1. BaBi2O6 (Fddd): HSE06 lattice constant a 7.922 Å, lattice constant b 8.112 Å, lattice constant c 19.21 Å, density 7.006 g/cm³, mean distance to the nearest neighbour 2.158 Å, shortest distance between two atoms 2.094 Å
2. CdGa2O6Si (P-3m1), neutral Cd_Ga, 40-atom simulation cell, with respect to the elemental phases: PBEsol (remark: doubtful) formation energy 3.87 eV
3. AgIrPt6 (P4/mmm): PBEsol density of states within about 0.4 eV of the Fermi level 1.281 states/eV per atom
4. Al3Cu (P-3m1), Si_Al (site 3 of 7), 8.33% Si doping: r²SCAN lattice constant a 2.799 Å, lattice constant c 34.21 Å, mean distance from the doped site to its 12 nearest neighbours 2.757 Å, change in volume per atom -1.027 %
5. V3W5 (Im-3m): MACE-MPA-0 (machine-learned potential) volume 15.1 Å³/atom
6. AgBr5ClCs2Cu (I4mm): LDA (remark: doubtful: it includes the strain energy of another functional's geometry) energy of mixing from Cs2AgCuBr6 and Cs2AgCuCl6 in the I4/mmm structure 2.676 meV/atom
7. Bi3C2Sc6 (101) (I4/mmm), 8.7 Å thick film: r²SCAN density of states within about 0.2 eV of the Fermi level 0.596 states/eV per atom
8. Cl3K2Rb (010) (Immm), 12.7 Å thick film: PBE0@PBE ionization energy 7.54 eV
9. ordered Ba0.5Sr0.5InI3 (R3): HSE06 calculated band gap 3.50 eV
10. La2CuZn4Al3 (P-4m2): LDA density of states within about 0.4 eV of the Fermi level 0.481 states/eV per atom
11. SiTaV (001) (Pnma), 7.8 Å thick film: PET-OMat-S (machine-learned potential) surface energy 2.74 J/m2
12. CeGaO3 (R-3c): HSE06 net magnetic moment 0.20 μB/atom